crystal  symmetry  case  theory  remark  result
amorphous gallium zinc oxide with an atomic Ga:Zn ratio of 1:2  -  Zn atom (bonded to 4 O; to 5 O without the defect; 3.29 Å from the defect) at an O vacancy (charge +2; the missing O was bonded to 1 Ga and 3 Zn; nearest metals Zn at 2.1 Å, Zn at 2.3 Å, Zn at 2.5 Å, Ga at 3.1 Å and Zn at 3.3 Å)  r2SCAN  not checked against measurements; a learned potential made the glass; includes a lasting rearrangement of the glass; without the cell's charged background, about 0.2 eV higher per unit of positive charge; with the core hole its sign may differ  initial-state chemical shift of the Zn 1s binding energy from its mean in the defect-free film 0.36 eV; change in the atom's initial-state Zn 1s binding energy on introducing the defect 0.33 eV
reaction cyclo[C(CHCH2)CHCHCHCH]* → cyclo[C(CHCH)CHCHCHCH]* + H* on Al-terminated Ni2Al3(10-11)  -  -  rev-vdW-DF2  this method missed its lab check  activation energy (E_a) relative to the adsorbed reactant state 1.80 eV
β-Ga2O3  -  Zn-on-Ga substitution paired with a Mg-on-Ga substitution, charge 0, spin 1, on the Ga site with 4 O at a mean 1.84 Å and the Ga site with 6 O at a mean 2.00 Å, about C1 symmetry, nucleus: O with 2 Ga at 1.90 to 2.06 Å and 1 Zn at 2.01 Å, 3.15 Å from the atom with the most spin  HSE06  the ground state is unsure  site-projected net spin of p character (PAW sphere) 0.608 electrons
Ta_Se in free-standing monolayer 2H-WSe2  -  -  r²SCAN+rVV10  such values missed their lab check  (0/1+) defect level above the top of the valence band 0.92 eV; (0/1+) defect level below the bottom of the conduction band 0.78 eV; (+1/0) charge transition level relative to the vacuum level -4.42 eV; (1−/0) defect level above the top of the valence band 1.70 eV; (1−/0) defect level below the bottom of the conduction band 0.00 eV; (0/-1) charge transition level relative to the vacuum level -3.64 eV
ZrSiO4  I41/amd  N-on-O substitution, charge +2, spin 1/2, about C1 symmetry, nucleus: N with 1 O at 1.40 Å, 1 Si at 1.83 Å and 1 Zr at 2.21 Å, part of the defect and with the most spin  DD-PBE0 on HSE06 geometries  a lower, rearranged state exists  ¹⁴N Fermi contact hyperfine constant 39.0 MHz; ¹⁴N anisotropic hyperfine constant b (A∥ = a + 2b) 42.5 MHz; ¹⁴N nuclear quadrupole coupling constant -6.56 MHz; spin density integrated over the atom's Voronoi cell 0.805 electrons
GaN  -  interstitial F atom paired with a Si-on-Ga substitution, charge 0, Cs symmetry, local vibrational mode: the highest of 10 found about its light atoms  r2SCAN  further local modes may be missing  normalized kinetic energy distribution (KED) weight in the mode for a neighboring N atom 1.84 Å away from the defect's Si 0.81; fraction of the mode's kinetic energy localized on the defect's F atom 0.10
H_i defect in amorphous Al-Sn-Zn oxide, cation ratio Al:Sn:Zn = 1:2:4  -  mean across sites  DD-PBE0  a learned potential made the glass; not checked against measurements; a larger cell would probably lower r2SCAN's barrier at some sites  easiest single-hop barrier for conversion of metal-bound hydrogen to hydroxyl, charge state -1 0.98 eV
bare, unpassivated (101) surface of the anatase polymorph of TiO2  -  Si atom (bonded to O and 3 C) of intact adsorbed SiMe3(OMe), areal coverage of 0.86 per square nanometer  r²SCAN ΔSCF on r²SCAN+rVV10 geometries  its lab check passed, but had no case like this  Si 2p3/2 core-level binding energy (CLBE, from the surface's pre-adsorption vacuum level, aligned to one measured peak) 106.72 eV
reaction Ir(cod)(Cp)* → Ir(cod)* + (Cp)* on Ir(211) precovered with 5.5 H per nm²  -  1.82 nm² cell, cod: 1,5-cyclooctadiene  rev-vdW-DF2  this method missed its lab check on clean surfaces' barriers; a lower path may have been missed  transition-state energy referenced to the vapor-phase reactant -2.79 eV
hydroxylated tetragonal SrTiO3(001) (SrO termination, reconstructed) with Sr-Sr bridging OH and lattice OH, after replacing 6.6 OH per nm² with Br  -  reaction OH(surface) + 1/2 Br2(g) → Br(surface) + 1/2 O2(g) + 1/2 H2(g), surface unit cell of 1.21 nm²  rev-vdW-DF2//r²SCAN+rVV10  not checked against measurements; a rebuilt layer, which a real surface needn't reach  coverage-averaged reaction energy, 0 → this coverage 1.33 eV
ordered In0.25Al0.75As  P-43m  interstitial Ta atom, chemically ordered alloy  HSE06  -  d_NN(Ta–Al) at q = +2 2.71 Å; d_NN(Ta–Al) at q = +1 2.62 Å; d_NN(Ta–Al) at q = 0 2.63 Å; d_NN(Ta–Al) at q = -1 2.60 Å
initially adsorbate-free Si(111)-(2×2) with adatoms and rest atoms, bearing 0.7 adsorbed HCl per nm²  -  surface unit cell of 1.53 nm²  RPBE//r²SCAN+rVV10  a rebuilt layer, which a real surface needn't reach; r2SCAN+rVV10 missed its lab check on level shifts  ΔE_vac vs. the unmodified surface (referenced to the potential deep in the slab) 0.07 eV
hexagonal La2O3  P-3m1  interstitial Mn  HSE06  a lower state may be missing; this method missed its lab check on levels  E_ZPL (electron capture, initial charge +3) 3.34 eV; reorganization energy for electron capture by the q = +3 defect 1.91 eV; average phonon energy for electron capture in charge state +3 58 meV; lower-bound Huang-Rhys factor for capture of an electron by the defect with charge +3 33.0; classical electron capture barrier ΔE_b (initial charge +3) 0.27 eV; luminescence band maximum for radiative capture of an electron by the defect with charge +3 1.43 eV
hydrogen at the Σ27 (115)[1-10] symmetric tilt boundary in face-centered cubic copper  -  1.00 nm² per solute atom  r2SCAN  this method missed its lab check  min E_seg vs. interstitial solute in bulk Cu (E_seg < 0: segregation favored) -0.14 eV
2H-MoS2  -  Ti-on-Mo substitution paired with a N-on-S substitution, 2H polytype, at the measured lattice, charge -1, Cs symmetry, local vibrational mode: the 2nd highest of 5, mainly a stretch of Ti-N  PBEsol  -  harmonic frequency 569 cm-1
HfZrO4  Pc  La on Zr's site next to W on Hf's site, polar orthorhombic phase, Hf and Zr in alternate (001) planes, charge 0, spin 1/2, about C1 symmetry, nucleus: Hf with 7 O at 2.04 to 2.25 Å, 3.84 Å from the atom with the most spin  HSE06  hardly checked against measurements for such a metal; the isotropic part lacks core polarization  ¹⁷⁷Hf HFC principal value A_ii (lowest in magnitude) 3.76 MHz; principal component of A(¹⁷⁷Hf) with the second-largest magnitude 3.86 MHz; ¹⁷⁷Hf A-tensor eigenvalue of largest magnitude 5.10 MHz
Os  P63/mmc  Bi dissolved  optB86b-vdW on r²SCAN geometries  the same calculation in r2SCAN missed its lab check on differences between solutes  equilibrium vacancy-mechanism diffusion activation energy Q, measured from its lowest-energy site 5.46 eV
amorphous indium zinc oxide with an atomic In:Zn ratio of 5:1  -  O atom (neighbours In at 2.09 Å (which has 5 O), In at 2.09 Å (6 O), In at 2.11 Å (6 O)), melt-quench model no. 6, without defects, 1 eV smearing, energy calibration from the experimental ZnO peak position  LAK with a full core hole on r²SCAN geometries  such values missed their lab check; a learned potential made the glass  O K-edge absorption onset at a cross section of 0.25 Mb 531.48 eV; absorption-weighted mean photon energy ⟨E⟩ at the O K edge from 528 to 548 eV 538.44 eV; location of the 1st of 3 maxima in the O K-edge absorption cross-section 533.3 eV; energy of the 2nd of 3 maxima in the oxygen K-edge X-ray absorption spectrum 537.1 eV; energy of the 3rd of 3 peaks in the O K-edge XAS spectrum 546.6 eV
gaseous SbHMe  -  name: hydrido(methyl)antimony  binary-encounter-Bethe (BEB) theory on Hartree-Fock orbitals with an ωB97M-V threshold  this method missed its lab check  total electron ionization (EI) cross-section maximum 8.47 Å²
wurtzite-phase Al0.86Sc0.14N(0001) film with top and bottom MoSi2(110) electrodes shorted together  -  8 cation planes thick, ordered alloy with zigzag chains of the rarer cation, tetragonal MoSi2 strained to fit the film, abrupt single-domain model  PBEsol with a finer k-mesh on r²SCAN+rVV10 geometries  the same calculation in HSE06 missed its lab check; the electrode is strained by up to 7.5%; an electrode reconstructed  electron barrier Φ_e at the interface with negative bound polarization charge 1.50 eV; n-type Schottky barrier with polarisation pointing towards the interface 1.74 eV; Schottky barrier for holes Φ_Bp (P away from the contact) 1.98 eV; hole barrier Φ_h at the interface with positive bound polarization charge 1.74 eV
a Ge dangling bond (backed by two Si and one Ge) with added OH near the interface of SiO2 on relaxed Si0.25Ge0.75(001)  -  0.9 Å into the Si0.25Ge0.75 from interface 1  TASK  one site in one model; shallow levels aren't counted; a lower structure may be missing  sole stable charge state within the Si0.25Ge0.75 band gap 0.00 e
zircon-type HfSiO4  -  N-on-O substitution paired with a B-on-Si substitution, charge +3, spin 1/2, about C1 symmetry, nucleus: B with 4 O at 1.41 to 1.62 Å, part of the defect, 2.82 Å from the atom with the most spin  HSE06  in a test radical the isotropic part was over 25% off the all-electron value  isotropic hyperfine parameter a for ¹¹B 0.47 MHz; A_dip(¹¹B) (A∥ = A_iso + 2A_dip) 0.96 MHz
CH3C(CH)O adsorbed on Al/Ru-terminated RuAl(110)  -  -  RPBE//rev-vdW-DF2  the same calculation in rev-vdW-DF2 missed its lab check  ΔE_form with CH4, H2O and H2 gases as the energy reference 3.35 eV
wurtzite ZnO  P63mc  Cu on Zn's site next to Ga on Zn's site, in its lowest form at each charge  HSE06  not checked against measurements  hydrostatic strain-induced shift in formation energy for charge state q = +1 at ΔV/V = -1.5%, with E_F at the valence band maximum 9 meV; hydrostatic strain-induced shift in formation energy for charge state q = +1 at ΔV/V = +1.5%, with E_F at the valence band maximum -10 meV; formation enthalpy change of the defect in charge state +1 with -2% equibiaxial strain in the (001) plane, Fermi energy at the valence-band edge 95 meV; formation enthalpy change of the defect in charge state +1 with +2% equibiaxial strain in the (001) plane, Fermi energy at the valence-band edge -100 meV; change in defect formation energy at -1% strain under uniaxial stress along [100] for charge state +1, most favorable orientation, Fermi level at the VBM 23 meV; change in defect formation energy at +1% strain under uniaxial stress along [100] for charge state +1, most favorable orientation, Fermi level at the VBM -9 meV
theta-Al2O3  C2/m  N-on-O substitution paired with a F-on-O substitution, charge +1, spin 1/2, on the O site with 3 Al at a mean 1.83 Å and the O site with 3 Al at a mean 1.79 Å, about C1 symmetry, nucleus: O with 3 Al at 1.73 to 1.90 Å, 2.84 Å from the atom with the most spin  HSE06  -  isotropic hyperfine interaction with the oxygen-17 nucleus -5.94 MHz; ¹⁷O dipolar hyperfine coupling T (A∥ = a_iso + 2T) -4.42 MHz; ¹⁷O nuclear quadrupole coupling e²Qq/h 3.62 MHz; asymmetry parameter of the electric-field-gradient (EFG) tensor 0.29; spin density integrated over the atom's Voronoi cell 0.025 electrons; N_s↑ − N_s↓ in the atom's PAW sphere 0.001 electrons
Al2O3 on InGa3Zn2O8 (both amorphous)  -  O atom (bonded to 3 Al at 1.83 to 2.06 Å and 1 Sn at 2.18 Å; bonded to the added Sn; 2.0 Å into the amorphous Al2O3 from the interface) at Sn on Ga's site with added H (charge +2; 0.6 Å into the amorphous InGa3Zn2O8 from the interface) in a stack  r²SCAN ΔSCF on HSE06 geometries  atoms' shifts narrowly missed their lab check; one small model of the interface; includes a wider rearrangement of the stack; an unsure alignment  core-level shift (CLS) of O 1s from its mean binding energy inside the pristine (defect-free) amorphous Al2O3 0.94 eV
the product complex of the gas-phase ligand exchange AlH(CH3)2 + TiCl4 → AlH(CH3)Cl + Ti(CH3)Cl3  -  singlet  ωB97X-D3(BJ)  -  Mayer bond order for the additional inter-reactant H-Ti bond 0.40; Hirshfeld partial charge summed over the first reactant's atoms 0.16 e
reaction C6H6* → cyclo[CCHCHCHCHCH]* + H* on Si-terminated tetragonal WSi2(112) precovered with 14.5 Si per nm²  -  1.24 nm² surface supercell  harmonic transition-state theory on optB88-vdW//rev-vdW-DF2  the same calculation in rev-vdW-DF2 missed its lab check on clean surfaces' barriers; the layer rearranges into a lower form than its reference; an adsorbed state may be short-lived; the search may have missed a lower arrangement of the layer  log10(k_f/s⁻¹) at 200 °C 2.9; log10(k_f/s⁻¹) at 300 °C 4.8; log10(k_f/s⁻¹) at 400 °C 6.1
c-BN  -  Fe-on-B substitution, charge -1, spin 2, about D2d symmetry, nucleus: N with 4 B at 1.56 to 1.59 Å, 3.0 Å from the atom with the most spin, mean of 8 alike  HSE06  -  ¹⁴N Fermi contact hyperfine constant 0.36 MHz; ¹⁴N anisotropic hyperfine constant b (A∥ = a + 2b) 0.21 MHz; ¹⁴N nuclear quadrupole coupling constant -0.19 MHz; asymmetry parameter of the electric-field-gradient (EFG) tensor 0.80; spin density integrated over the atom's Voronoi cell 0.005 electrons; N_s↑ − N_s↓ in the atom's PAW sphere 0.001 electrons
bare β-Si3N4 (10-10) surface  -  surface N atom (bonded to 2 Si, and to Si of the adsorbate; level with the adsorbate-free surface's top heavy atom) beside reacted SiH2Cl2 (split into ClH2Si (on N) and Cl (on Si)), areal coverage of 0.76 per square nanometer  r²SCAN ΔSCF on r²SCAN+rVV10 geometries  its lab check passed, but had no case like this; other products may be lower  N 1s core-level binding energy (CLBE, from the surface's pre-adsorption vacuum level, aligned to one measured peak) 403.17 eV; N 1s BE shift from the substrate signal -0.34 eV; ΔBE_initial(N 1s) vs. substrate peak -0.48 eV; relaxation contribution to the N 1s chemical shift with respect to the substrate peak 0.14 eV
SiC  F-43m  pure shear stress on the (001) plane in the [100] direction  r2SCAN  -  Si-C bond length (most elongated bond of this type) under a shear strain of 0% 1.886 Å; Si-C bond length (most elongated bond of this type) under a shear strain of 1.4% 1.892 Å; Si-C bond length (most elongated bond of this type) under a shear strain of 3.5% 1.901 Å; Si-C bond length (most elongated bond of this type) under a shear strain of 7% 1.917 Å; Si-C bond length (most elongated bond of this type) under a shear strain of 10.5% 1.936 Å; Si-C bond length (most elongated bond of this type) under a shear strain of 14% 1.956 Å
Mo2C  Pbcn  Os dissolved, element-rich limits at μ_i = μ_i(pure element) or where a vacancy formation energy reaches zero, other compounds neglected  RPBE on r²SCAN geometries  not checked against measurements  equilibrium activation energy for diffusion by the interstitial mechanism, relative to its most stable site (Mo-rich limit) 5.49 eV; equilibrium activation energy for diffusion by the interstitial mechanism, relative to its most stable site (C-rich limit) 5.76 eV